Calculations on the La(Hf)–W(Hf) center in m-hafnium(IV) oxide (charge +2, spin 1/2, about C1 symmetry, nucleus: O with 2 Hf at 2.04 to 2.08 Å, 1 O at 2.09 Å and 1 La at 2.36 Å, 2.09 Å from the atom with the most spin) with HSE06 hybrid DFT yield a smallest-magnitude principal value of the ¹⁷O hyperfine tensor of 13.7 MHz, a principal component of A(¹⁷O) with the second-largest magnitude of 15.2 MHz, a largest-magnitude principal value of the ¹⁷O hyperfine tensor of -207 MHz and a core spin-polarisation contribution to A_iso(¹⁷O) of 63.6 MHz.